crystal; symmetry; system; theory; remark; result
Ag2Al2SeS3; C2, #5; vanadium on the Al site; r2SCAN with HSE06 band edges; -; "unpaired electrons (charge +2) 0.00; unpaired electrons (charge +1) 1; unpaired electrons (charge 0) 2; unpaired electrons (charge -1) 3"
MgSeO4; Cmcm; Cu on Mg's site; r2SCAN with HSE06 band edges; -; "unpaired electrons (charge +1) 2; unpaired electrons (charge 0) 1; unpaired electrons (charge -1) 0.00"
pyrochlore Sc2Si2O7; Fd-3m, #227; O self-interstitial (O_i); r2SCAN with HSE06 band edges; further charges may be stable; "unpaired electrons (charge 0) 0.00; unpaired electrons (charge -1) 1; unpaired electrons (charge -2) 0.00"
Ca6Bi2AsP; P21/c; Co on Ca's site, site 4e at 0.14 0.04 0.25; r2SCAN+rVV10 with HSE06 band edges; -; "unpaired electrons (charge +2) 1; unpaired electrons (charge 0) 3; unpaired electrons (charge -1) 2"
Na2PtSe2; Cmc2_1, #36; F on the Se site (FSe), on the 4a site, fractional coordinates 0, 0.05, 0.26; r2SCAN with HSE06 band edges; -; "unpaired electrons (charge +1) 0.00; unpaired electrons (charge 0) 1; unpaired electrons (charge -1) 0.00"
K2GeAs2; Ibam, #72; As-on-Ge antisite (AsGe); r2SCAN+rVV10 with HSE06 band edges; -; "unpaired electrons (charge +1) 0.00; unpaired electrons (charge 0) 1; unpaired electrons (charge -1) 0.00"
Zn2SiO4 phase III; -; Al on the Si site (AlSi); r2SCAN with HSE06 band edges; further charges may be stable; "unpaired electrons (charge 0) 1; unpaired electrons (charge -1) 0.00"
AgAlTe2; I-42d; Sb on Te's site; r2SCAN+rVV10 with HSE06 band edges; -; "unpaired electrons (charge 0) 1; unpaired electrons (charge -1) 0.00"
4H-SiC; P6_3mc, #186; Pt at an interstitial site (Pt_i); r2SCAN with HSE06 band edges; further charges may be stable; "unpaired electrons (charge +2) 0.00; unpaired electrons (charge +1) 1; unpaired electrons (charge 0) 0.00"
Mg2TeSe; I-42d, #122; Li on the Mg site (LiMg); r2SCAN+rVV10 with HSE06 band edges; -; "unpaired electrons (charge +1) 0.00; unpaired electrons (charge 0) 1; unpaired electrons (charge -1) 0.00"
PdP2; C2/c; interstitial H; r2SCAN with HSE06 band edges; -; "unpaired electrons (charge +1) 0.00; unpaired electrons (charge 0) 1"
MgGeN2; Cm, #8; vacancy on the N sublattice (VN), on the 2a site, fractional coordinates 0.44, 0, 0.8; r2SCAN with HSE06 band edges; further charges may be stable; "unpaired electrons (charge +1) 0.00; unpaired electrons (charge 0) 1"